Calculated properties

DFT (PBEsol) run on SrSn2Te3 (space group No. 164) finished: effective mass of electrons = 0.16 m_e